InGaZnO4 (amorphous, quench rate = 3 K/ps), In atom (bonded to 5 O; 3.02 Å from the defect) at an O vacancy (charge 0; the missing O was bonded to 2 In, 1 Ga and 1 Zn; nearest metals Zn at 1.5 Å, In at 1.9 Å, Ga at 2.1 Å, In at 3.0 Å and Ga at 3.6 Å)
functional: r2SCAN
remark: such values missed their lab check, which had only other elements; a learned potential made the glass; includes a lasting rearrangement of the glass; the sign means little, as η is near 1
¹¹⁵In nuclear quadrupole coupling constant (C_Q): -296 MHz
EFG tensor asymmetry: 0.98

amorphous indium gallium oxide with an atomic In:Ga ratio of 1:2, In atom (bonded to 6 O; 3.77 Å from the defect) at an O vacancy holding one H (charge +1; as H on metal; the missing O was bonded to 1 In and 3 Ga; nearest metals Ga at 2.1 Å, Ga at 2.1 Å, In at 2.2 Å, Ga at 2.4 Å and Ga at 3.2 Å)
functional: HSE06 on r2SCAN geometries
remark: such values missed their lab check, which had only other elements; a learned potential made the glass; the sign means little, as η is near 1
¹¹⁵In nuclear quadrupole coupling constant (C_Q): -256 MHz

amorphous indium gallium oxide with an atomic In:Ga ratio of 1:1, In atom (bonded to 7 O; 2.61 Å from the defect) at an O vacancy holding two H (charge +2; as one H on metal and a hydroxyl; the missing O was bonded to 1 In and 2 Ga; nearest metals Ga at 1.6 Å, In at 2.1 Å, Ga at 2.7 Å, Ga at 3.0 Å and In at 3.2 Å)
functional: HSE06 on r2SCAN geometries
remark: such values missed their lab check, which had only other elements; a learned potential made the glass
¹¹⁵In nuclear quadrupole coupling constant (C_Q): -216 MHz

amorphous In-Ga oxide (In:Ga = 1:5), In atom (bonded to 6 O; 3.13 Å from the defect) at interstitial H (charge -1; as H on metal; nearest metals Ga at 1.6 Å, Ga at 2.0 Å, Ga at 2.4 Å, In at 3.1 Å and Ga at 3.2 Å)
functional: HSE06 on r2SCAN geometries
remark: such values missed their lab check, which had only other elements; a learned potential made the glass; usually not the lowest form at this charge
¹¹⁵In nuclear quadrupole coupling constant (C_Q): 148 MHz

amorphous indium gallium oxide with an atomic In:Ga ratio of 2:1, In atom (bonded to 6 O; 3.72 Å from the defect) at an O vacancy (charge 0; the missing O was bonded to 1 In and 2 Ga; nearest metals Ga at 2.0 Å, In at 2.1 Å, Ga at 2.3 Å, In at 2.4 Å and In at 3.2 Å)
functional: HSE06 on r2SCAN geometries
remark: such values missed their lab check, which had only other elements; a learned potential made the glass
¹¹⁵In nuclear quadrupole coupling constant (C_Q): -382 MHz

amorphous indium gallium zinc oxide with an atomic ratio of In:Ga:Zn = 4:1:1, In atom (bonded to 6 O; 3.75 Å from the defect) at an O vacancy (charge +2; the missing O was bonded to 3 In and 1 Ga; nearest metals In at 2.2 Å, In at 2.4 Å, Ga at 2.6 Å, In at 2.8 Å and In at 3.8 Å)
functional: r2SCAN
remark: such values missed their lab check, which had only other elements; a learned potential made the glass
¹¹⁵In nuclear quadrupole coupling constant (C_Q): 267 MHz
EFG tensor asymmetry: 0.26

amorphous In-Ga-Zn oxide (In:Ga:Zn = 4:2:3), In atom (bonded to 5 O at 2.02 to 2.25 Å), defect-free, quenched sample 3
functional: HSE06 on r2SCAN geometries
remark: such values missed their lab check, which had only other elements; a learned potential made the glass
¹¹⁵In nuclear quadrupole coupling constant (C_Q): 220 MHz

amorphous indium gallium zinc oxide with an atomic ratio of In:Ga:Zn = 2:1:2, In atom (bonded to 5 O; 3.73 Å from the defect) at an O vacancy holding two H (charge +2; as one H on metal and a hydroxyl; the missing O was bonded to 2 In and 2 Zn; nearest metals In at 2.2 Å, In at 2.6 Å, Zn at 2.7 Å, Zn at 3.0 Å and In at 3.8 Å)
functional: HSE06 on r2SCAN geometries
remark: such values missed their lab check, which had only other elements; a learned potential made the glass; the structure isn't a minimum in HSE06; the sign means little, as η is near 1
¹¹⁵In nuclear quadrupole coupling constant (C_Q): 247 MHz

amorphous indium gallium zinc oxide with an atomic ratio of In:Ga:Zn = 3:1:2, In atom (with a share of the trapped electrons; neighbours O at 2.16, 2.23, 2.24, 2.31 and 2.34 Å; nearest metal In at 2.96 Å; 2.6 Å from the defect) at interstitial H (charge -1; as a hydroxyl; nearest metals Zn at 2.4 Å, Zn at 2.4 Å, In at 2.6 Å, In at 2.7 Å and In at 2.9 Å)
functional: HSE06 on r2SCAN geometries
remark: such values missed their lab check, which had only other elements; a learned potential made the glass; the structure isn't a minimum in HSE06; it may ionize in a larger cell; metals trap two of the electrons, and in HSE06 such forms are almost never as stable as charge +1; includes a lasting rearrangement of the glass
¹¹⁵In nuclear quadrupole coupling constant (C_Q): -98 MHz
EFG tensor asymmetry: 0.88

amorphous indium gallium oxide with an atomic In:Ga ratio of 3:1, In atom (bonded to 6 O; 2.82 Å from the defect) at an O vacancy holding one H (charge -1; as H on metal; the missing O was bonded to 4 In; nearest metals Ga at 1.6 Å, In at 2.2 Å, In at 2.3 Å, In at 2.6 Å and In at 3.7 Å)
functional: r2SCAN
remark: such values missed their lab check, which had only other elements; a learned potential made the glass; it may ionize in a larger cell; metals trap two of the electrons, and in HSE06 such forms are almost never as stable as charge +1
¹¹⁵In nuclear quadrupole coupling constant (C_Q): 133 MHz
EFG tensor asymmetry: 0.56

amorphous indium zinc oxide with an atomic In:Zn ratio of 1:1, In atom (bonded to 5 O; to 6 O without the defect; 3.19 Å from the defect) at an O vacancy holding two H (charge +2; as one H on metal and a hydroxyl; the missing O was bonded to 4 In; nearest metals In at 2.0 Å, In at 2.1 Å, In at 2.4 Å, In at 2.6 Å and In at 3.5 Å)
functional: HSE06 on r2SCAN geometries
remark: such values missed their lab check, which had only other elements; a learned potential made the glass; the sign means little, as η is near 1
¹¹⁵In nuclear quadrupole coupling constant (C_Q): -155 MHz

amorphous In2O3, In atom (bonded to 6 O at 2.10 to 2.30 Å), defect-free, quenched sample 3
functional: r2SCAN
remark: such values missed their lab check, which had only other elements; a learned potential made the glass
¹¹⁵In nuclear quadrupole coupling constant (C_Q): -212 MHz
EFG tensor asymmetry: 0.45

amorphous indium gallium zinc oxide with an atomic ratio of In:Ga:Zn = 10:1:1, In atom (bonded to 6 O at 2.13 to 2.26 Å), defect-free, quenched sample 1
functional: r2SCAN
remark: such values missed their lab check, which had only other elements; a learned potential made the glass
¹¹⁵In nuclear quadrupole coupling constant (C_Q): 139 MHz
EFG tensor asymmetry: 0.40

amorphous indium gallium zinc oxide with an atomic ratio of In:Ga:Zn = 5:1:3, In atom (bonded to 5 O; 3.57 Å from the defect) at an O vacancy (charge 0; the missing O was bonded to 3 In and 1 Zn; nearest metals In at 1.7 Å, In at 1.8 Å, In at 2.7 Å, Zn at 2.7 Å and In at 3.6 Å)
functional: HSE06 on r2SCAN geometries
remark: such values missed their lab check, which had only other elements; a learned potential made the glass
¹¹⁵In nuclear quadrupole coupling constant (C_Q): -306 MHz

amorphous In-Ga-Zn oxide (In:Ga:Zn = 1:2:1), In atom (bonded to 5 O; 3.83 Å from the defect) at an O vacancy holding one H (charge +1; as H on metal; the missing O was bonded to 1 In and 2 Ga; nearest metals Ga at 1.8 Å, In at 1.9 Å, Ga at 2.2 Å, Ga at 3.6 Å and Ga at 3.7 Å)
functional: r2SCAN
remark: such values missed their lab check, which had only other elements; a learned potential made the glass; includes a lasting rearrangement of the glass
¹¹⁵In nuclear quadrupole coupling constant (C_Q): -179 MHz
EFG tensor asymmetry: 0.54

amorphous indium gallium zinc oxide with an atomic ratio of In:Ga:Zn = 2:1:1, In atom (bonded to 5 O; 3.80 Å from the defect) at an O vacancy holding one H (charge -1; as H on metal; the missing O was bonded to 2 In and 1 Ga; nearest metals In at 1.9 Å, Ga at 2.1 Å, In at 2.3 Å, Zn at 2.7 Å and Zn at 3.2 Å)
functional: HSE06 on r2SCAN geometries
remark: such values missed their lab check, which had only other elements; a learned potential made the glass; it may ionize in a larger cell; metals trap two of the electrons, and in HSE06 such forms are almost never as stable as charge +1
¹¹⁵In nuclear quadrupole coupling constant (C_Q): -317 MHz